Computed values

Within HSE06 hybrid DFT, I-Cu2MoS4 (I-42m) is found to have a theoretical smallest valence-to-conduction band separation at the same k-point of 2.28 eV.